Simulation summary

1. hexagonal Cd₃Ru₂Y (P6/mmm): PBEsol+DMFT largest paramagnetic-state d-shell local moment at long times 0.309 μB, max. d-shell μ_inst 1.495 μB, quasiparticle mass enhancement 1.281
2. Co5Fe (Cmmm): PBEsol+DMFT largest paramagnetic-state d-shell local moment at long times 2.009 μB, max. d-shell μ_inst 2.489 μB
3. cubic In₁₂Mn (Im3̄): PBEsol+DMFT largest paramagnetic-state d-shell local moment at long times 3.676 μB, max. d-shell μ_inst 3.789 μB
4. cubic Ag₃CrS₄ (P4̄3m): PBEsol+DMFT largest paramagnetic-state d-shell local moment at long times 1.319 μB, max. d-shell μ_inst 2.220 μB, quasiparticle mass enhancement 2.227
5. rhombohedral Cr₂HfN₅Ti₂ (R3m), +0.8% biaxial strain in the (0001) plane: PBEsol+DMFT largest paramagnetic-state d-shell local moment at long times 2.639 μB, max. d-shell μ_inst 2.925 μB
6. Y2Co2CIn2 (C2/m), at 10 GPa: PBEsol+DMFT largest paramagnetic-state d-shell local moment at long times 0.120 μB, max. d-shell μ_inst 1.441 μB, quasiparticle mass enhancement 1.196
7. orthorhombic O₈RuSb₂Ti (Amm2), on the lattice of TiRuBi2O8: PBEsol+DMFT largest paramagnetic-state d-shell local moment at long times 0.413 μB, max. d-shell μ_inst 1.728 μB, quasiparticle mass enhancement 1.229
8. Ta4CrW3N4 (I4mm), +3% biaxial strain in the (001) plane, other dimensions held: PBEsol+DMFT largest paramagnetic-state d-shell local moment at long times 0.151 μB, max. d-shell μ_inst 1.865 μB, quasiparticle mass enhancement 1.060
9. trigonal Co₇CuNbTa₃ (P3m1), +4.5% shear strain between [1-100] and [0001]: PBEsol+DMFT largest paramagnetic-state d-shell local moment at long times 0.351 μB, max. d-shell μ_inst 1.754 μB, quasiparticle mass enhancement 1.373
10. epsilon-niobium nitride, at 6 GPa: PBEsol+DMFT largest paramagnetic-state d-shell local moment at long times 0.129 μB, max. d-shell μ_inst 1.591 μB, quasiparticle mass enhancement 1.121
11. orthorhombic Ba₂CoCuN₂ (Pmmm): PBEsol+DMFT largest paramagnetic-state d-shell local moment at long times 1.762 μB, max. d-shell μ_inst 2.009 μB
12. trigonal Al₆IrRhW₄ (P3̄m1): PBEsol+DMFT largest paramagnetic-state d-shell local moment at long times 0.050 μB, max. d-shell μ_inst 1.122 μB, quasiparticle mass enhancement 1.009